First-principles data

Compound	Symmetry	System	Functional	Remark	Result
diamond cubic Si	Fd-3m	Bi on Si's site next to N on Si's site, charge 0, C3v symmetry, local vibrational mode: the only one, 2-fold degenerate	RPBE at r2SCAN's lattice	-	harmonic wavenumber (64-site cell, one k-point) 660 cm-1
OH-terminated amorphous SiO2 (4.1 OH nm⁻²)	-	band of the umbrella of CH3 bonded to N (3 modes per cell) at the reacting site after the step O-H* + Hf(NEtMe)4 → O-Hf(NEtMe)3* + HNEtMe, A_cell = 1.5 nm²	rev-vdW-DF2	such values missed their lab check in r2SCAN+rVV10; one small patch, and a learned potential made the glass; the product may have lower forms	harmonic wavenumber (intensity-weighted mean) 1402 cm-1